rev-vdW-DF2 run on the reaction Mo((CH3)3CN)2(N(CH3)2)2* → Mo((CH3)3CN)2(CH3NCH2)(N(CH3)2)* + H* on Mo(321) precovered with 16.2 B per nm², 1.67 nm² cell (remark: this method missed its lab check on clean surfaces' barriers; the barrier may be far too high, as the path may not begin at the reactant's lowest pose; only an estimate, as no saddle converged) finished: TS energy vs. gas-phase reactant = -2.69 eV
RPBE//rev-vdW-DF2 run on the reaction RhCl(PF3)2* → Rh(PF3)2* + Cl* on Rh(211) precovered with 5.6 Al per nm², 1.78 nm² cell finished: TS energy vs. gas-phase reactant = -2.15 eV
RPBE//rev-vdW-DF2 run on surface step HCOOH* → HCO* + OH* on Ru (10-15) precovered by 1.8 (Cp) per nm², 1.69 nm² surface supercell (remark: any barrier to entering the layer is left out) finished: TS energy vs. gas-phase reactant = 0.15 eV
r2SCAN+rVV10//rev-vdW-DF2 run on conversion of adsorbed 1,3-cyclohexadiene into cyclo[CH₂CHCHCHCHCH]* and H* on Ir(111) precovered with 5.8 CO/nm², 1.03 nm² cell, chd: 1,3-cyclohexadiene (remark: the same calculation in rev-vdW-DF2 missed its lab check on clean surfaces' barriers; the layer rearranges into a higher form than its reference, and a lower one may exist; any barrier to entering the layer is left out) finished: TS energy vs. gas-phase reactant = -1.76 eV